Computed values

With ωB97M-V/C-PCM//B3LYP-D4, we obtain for the aqueous Al(OH)2(H2O)-NHAl(OH)2(H2O) + HCl reaction (Al–N cleavage, AlN cluster model) (3 further explicit waters, etchant at 1 mol/L, its parts already together, a path on which the metal first binds the new group) (remark: this method missed its lab check; includes the metal's uptake of water; the metal may hold too few waters; forms with a further bridge, which can be much lower, were left out) a Gibbs energy of the reactant complex relative to the separated reactants (25 °C) of -44.2 kJ/mol, a Gibbs energy of the first transition state relative to the separated reactants (Al-Cl forms, 25 °C) of -16.8 kJ/mol, a Gibbs energy of the intermediate relative to the separated reactants (with the bond whole and a new group other than water on the metal, 25 °C) of -28.1 kJ/mol, a Gibbs energy of the second transition state relative to the separated reactants (Al-N breaks, 25 °C) of -1.9 kJ/mol and a Gibbs energy of the product complex relative to the separated reactants (25 °C) of -68.4 kJ/mol.
Calculations on the aqueous oxidation of the Si-C bond of Si(OH)3-CH2SiH3 (a cluster model of SiC or SiCO) by peracetic acid (3 further explicit waters, etchant at 1 mol/L, multistep oxidation) with r2SCAN-D4/SMD//B3LYP-D4 (remark: this method missed its lab check) yield a Gibbs energy of the reactant complex relative to the separated reactants (25 °C) of 9.8 kJ/mol, a Gibbs energy of the first transition state relative to the separated reactants (Si-O forms and H transfer, 25 °C) of 88.1 kJ/mol, a Gibbs energy of the intermediate relative to the separated reactants (adduct, 25 °C) of 49.9 kJ/mol, a Gibbs energy of the second transition state relative to the separated reactants (C-O forms, Si-C breaks, O-O breaks and 3 H transfers, 25 °C) of 89.6 kJ/mol and a Gibbs energy of the product complex relative to the separated reactants (25 °C) of -298.3 kJ/mol.